Simulation summary

compound	system	functional	remark	ΔE_el(sextet − doublet) [eV]	quartet–doublet electronic energy gap (E_Q − E_D) [eV]
gaseous MnCp(C2Me2)(CO)⁺	doublet, cation of: (2-butyne)(carbonyl)(cyclopentadienyl)manganese	B2GP-PLYP-D3(BJ)//ωB97X-D3(BJ)	a ground state's spin is unsure; spin-contaminated	0.25	0.26